Calculated properties

thermal ALD of Cu on Cu(111) from [Cu(Me-amd)]2, then SiH(CH$_{3}$)$_{3}$, doses: 10 Pa for 2 s then 100 Pa for 10 s, with 5 s purges, Me-amd: N,N'-dimethylacetamidinate by a mean-field microkinetic model on rev-vdW-DF2 (worse than guessing on published processes) (remark: this model missed its lab check; the precursor already loosens a ligand as it lands; the model has no sink for the precursor's carbon, so any that stays limits growth; unlimited, CVD-like growth from an endless supply of gas, with solid Si3N4 favoured) -> net Cu deposition per ALD cycle at 400 °C 240000 atoms/nm²